First-principles data

| Formula | System | Method | Remark | Result |
|---|---|---|---|---|
| gas-phase protolysis Sc(acac)3 + CH3OH → Sc(CH3O)(acac)2 + Hacac | Hacac: acetylacetone (enol), acac: acetylacetonate | PW6B95-D3(BJ)//ωB97X-D3(BJ) | the same calculation in ωB97M-V missed its lab check on transition metals' reaction enthalpies | reaction enthalpy ΔHr (298 K) 70.9 kJ/mol |
| the gas-phase reaction MoCp2 + C6H5OH → MoH(OC6H5)Cp2 | second reactant: a molecular model of a phenolic hydroxyl; surface modeled: an oxidised carbon mask, or a resist | r2SCAN-D4//ωB97X-D3(BJ) | not checked against measurements | reaction enthalpy ΔHr (298 K) -126.2 kJ/mol |
| the gas-phase silylation VOCl3 + SiHCl3 → VO(SiCl3)Cl2 + HCl | - | PBE0-D3(BJ)//ωB97X-D3(BJ) | not checked against measurements; a species has a lower, rearranged form | reaction enthalpy ΔHr (298 K) 100.8 kJ/mol |
| oxidative addition reaction Rh(Me-amd)(CO)(g) + HI(g) → RhH(Me-amd)I(CO)(g) | Me-amd: N,N'-dimethylacetamidinate | r2SCAN-D4//ωB97X-D3(BJ) | the same calculation in ωB97M-V missed its lab check on transition metals' reaction enthalpies | reaction enthalpy ΔHr (298 K) -198.1 kJ/mol |
| the gas-phase reaction CF2C(OH)CHC(CF3)OH → CF2C(O)CHC(CF3)OH + H | - | r2SCAN-D4//PBE0-D3(BJ) | not checked against measurements | heat of reaction, ΔH, at 298 K 267.3 kJ/mol |
| the gas-phase oxidative addition Rh(acac)(cod) + SiH2Cl2 → Rh(SiH2Cl)(acac)(cod)Cl | acac: acetylacetonate, cod: 1,5-cyclooctadiene | PW6B95-D3(BJ)//ωB97X-D3(BJ) | the same calculation in ωB97M-V missed its lab check on transition metals' reaction enthalpies; a species has a lower, rearranged form | reaction enthalpy ΔHr (298 K) 23.7 kJ/mol |
| the gas-phase ligand exchange BHCl2 + SiH4 → BH2Cl + SiH3Cl | - | PW6B95-D3(BJ)//ωB97X-D3(BJ) | not checked against measurements | reaction enthalpy ΔHr (298 K) 4.5 kJ/mol |
| gas-phase reaction between Ga(CH3)3 and SiHCl yielding the insertion product Ga(SiHClCH3)(CH3)2 | - | PW6B95-D3(BJ)//ωB97X-D3(BJ) | - | reaction enthalpy ΔHr (298 K) -215.0 kJ/mol |